1. ordered Ga0.5Al0.5P in No. 115, P = 4.5 GPa: PBEsol+D3(BJ) atomic volume 19.2 A^3/atom
2. double perovskite Ba2ScSbO6, +2.25% (001) biaxial strain: N12 atomic volume 14.0 A^3/atom
3. Rh2In2Sn in P-3m1, +1.5% biaxial strain in the (0001) plane: SevenNet-l3i5 (machine-learned potential) atomic volume 20.4 A^3/atom
4. Co9CuPd2 in Immm: EAM (force field) atomic volume 12.0 A^3/atom
5. AgSc2AsSe2 in No. 119: BEEF-vdW atomic volume 28.9 A^3/atom
6. Na2BaSiTe4 in No. 121: vdW-DF-C09 atomic volume 33.9 A^3/atom
7. ZrIrP in No. 216: DFT-LDA atomic volume 17.4 A^3/atom
8. MgSbAs in No. 24: GGA-PBEsol atomic volume 26.3 A^3/atom